First-principles data

Compound	Symmetry	System	Functional	Remark	Result	experiment
monoclinic WNiSi2	#8	-	PBEsol	-	Poisson's ratio (Hill) 0.341; isotropic aggregate V_P 5.732 km s⁻¹; S-wave velocity of the polycrystalline material 2.814 km s⁻¹; Debye temperature derived from elastic moduli 402.8 K	-
cubic Ba2FeSbO6	#225	-	PBEsol	not the ground state	Poisson's ratio (Hill) 0.268; isotropic aggregate V_P 6.155 km s⁻¹; S-wave velocity of the polycrystalline material 3.463 km s⁻¹; Debye temperature derived from elastic moduli 485.5 K	-
orthorhombic Ca3Mn2O5	#71	-	PBEsol	-	Poisson's ratio (Hill) 0.226; isotropic aggregate V_P 7.453 km s⁻¹; S-wave velocity of the polycrystalline material 4.432 km s⁻¹; Debye temperature derived from elastic moduli 638.2 K	-
cubic Zr3In	#223	-	r2SCAN	-	Poisson's ratio (Hill) 0.275; isotropic aggregate V_P 4.911 km s⁻¹; S-wave velocity of the polycrystalline material 2.738 km s⁻¹; Debye temperature derived from elastic moduli 321.6 K	-
A15 Nb3Pt	Pm-3n	-	r2SCAN	-	Poisson's ratio (Hill) 0.317; isotropic aggregate V_P 5.451 km s⁻¹; S-wave velocity of the polycrystalline material 2.821 km s⁻¹; Debye temperature derived from elastic moduli 363.9 K	-
cubic ZnY3N	#221	-	HSEsol	-	Poisson's ratio (Hill) 0.192; isotropic aggregate V_P 5.805 km s⁻¹; S-wave velocity of the polycrystalline material 3.583 km s⁻¹; Debye temperature derived from elastic moduli 425.3 K	-
cubic GeAs2 (germanium diarsenide)	#205	-	r2SCAN	-	Poisson's ratio (Hill) 0.268; isotropic aggregate V_P 4.446 km s⁻¹; S-wave velocity of the polycrystalline material 2.504 km s⁻¹; Debye temperature derived from elastic moduli 301.9 K	-
ScZrF6	Fm-3m	-	PBEsol	-	Poisson's ratio (Hill) 0.339	-
cubic FrCsAgGaCl6	#216	-	PBEsol+SOC	-	Poisson's ratio (Hill) 0.340; isotropic aggregate V_P 3.252 km s⁻¹; S-wave velocity of the polycrystalline material 1.602 km s⁻¹; Debye temperature derived from elastic moduli 180.0 K	-
orthorhombic Ta2AuAl	#35	-	PBEsol	-	Poisson's ratio (Hill) 0.392; isotropic aggregate V_P 4.056 km s⁻¹; S-wave velocity of the polycrystalline material 1.708 km s⁻¹; Debye temperature derived from elastic moduli 224.7 K	-
orthorhombic La2CuC	#71	-	PBEsol	-	Poisson's ratio (Hill) 0.301; isotropic aggregate V_P 3.323 km s⁻¹; S-wave velocity of the polycrystalline material 1.774 km s⁻¹; Debye temperature derived from elastic moduli 203.9 K	-
rock-salt RbH	Fm-3m	-	r2SCAN	-	Poisson's ratio (Hill) 0.210; isotropic aggregate V_P 2.994 km s⁻¹; S-wave velocity of the polycrystalline material 1.813 km s⁻¹; Debye temperature derived from elastic moduli 198.8 K	-
pyrite-type RuS2	Pa-3	at 9 GPa	r2SCAN	-	Poisson's ratio (Hill) 0.236; isotropic aggregate V_P 8.070 km s⁻¹; S-wave velocity of the polycrystalline material 4.743 km s⁻¹; Debye temperature derived from elastic moduli 645.9 K	-
cubic TiRuTe	#216	-	PBEsol	-	Poisson's ratio (Hill) 0.342; isotropic aggregate V_P 5.424 km s⁻¹; S-wave velocity of the polycrystalline material 2.659 km s⁻¹; Debye temperature derived from elastic moduli 334.9 K	-
cubic Ba2HfPdO6	#225	-	PBEsol	-	Poisson's ratio (Hill) 0.252; isotropic aggregate V_P 6.128 km s⁻¹; S-wave velocity of the polycrystalline material 3.529 km s⁻¹; Debye temperature derived from elastic moduli 492.4 K	-
cubic TaMn4Ru	#216	-	BEEF-vdW	-	Poisson's ratio (Hill) 0.300; isotropic aggregate V_P 6.249 km s⁻¹; S-wave velocity of the polycrystalline material 3.342 km s⁻¹; Debye temperature derived from elastic moduli 479.1 K	-
Ti6PdCd	Pm-3	-	PBEsol	-	Poisson's ratio (Hill) 0.329; isotropic aggregate V_P 5.588 km s⁻¹; S-wave velocity of the polycrystalline material 2.822 km s⁻¹; Debye temperature derived from elastic moduli 371.9 K	-
cubic CsRbSe	#216	-	PBEsol	-	Poisson's ratio (Hill) 0.324; isotropic aggregate V_P 2.457 km s⁻¹; S-wave velocity of the polycrystalline material 1.254 km s⁻¹; Debye temperature derived from elastic moduli 117.8 K	-
HfV3C4	Pm-3m	-	PBEsol	-	Poisson's ratio (Hill) 0.217; isotropic aggregate V_P 8.313 km s⁻¹; S-wave velocity of the polycrystalline material 4.997 km s⁻¹; Debye temperature derived from elastic moduli 772.7 K	-
cubic CsPd2H	#227	-	optB88-vdW	-	Poisson's ratio (Hill) 0.359; isotropic aggregate V_P 3.309 km s⁻¹; S-wave velocity of the polycrystalline material 1.551 km s⁻¹; Debye temperature derived from elastic moduli 194.7 K	-
trigonal ScMn3Pb2	#164	-	PBEsol	not the ground state	Poisson's ratio (Hill) 0.344; isotropic aggregate V_P 3.702 km s⁻¹; S-wave velocity of the polycrystalline material 1.805 km s⁻¹; Debye temperature derived from elastic moduli 230.6 K	-
Mg4HfSiO8	F-43m	-	PBEsol	-	Poisson's ratio (Hill) 0.303; isotropic aggregate V_P 7.170 km s⁻¹; S-wave velocity of the polycrystalline material 3.812 km s⁻¹; Debye temperature derived from elastic moduli 579.1 K	-
cubic barium difluoride	#225	relaxed from the fluorite structure	r2SCAN	-	Poisson's ratio (Hill) 0.317; isotropic aggregate V_P 4.428 km s⁻¹; S-wave velocity of the polycrystalline material 2.292 km s⁻¹; Debye temperature derived from elastic moduli 282.6 K	Poisson's ratio = 0.31 (cubic, 293 K, polycrystal average from single-crystal data), longitudinal speed of sound = 4.342 km/s (fluorite, 298 K, Hill average, pulse superposition), transverse speed of sound = 2.284 km/s (fluorite, 298 K, Hill average, pulse superposition), Debye temperature = 282 K (cubic)
zincblende indium mononitride	-	-	PBEsol	-	Poisson's ratio (Hill) 0.327; isotropic aggregate V_P 5.459 km s⁻¹; S-wave velocity of the polycrystalline material 2.765 km s⁻¹; Debye temperature derived from elastic moduli 370.0 K	InN (P63mc): Debye temperature = 660 K (298 K)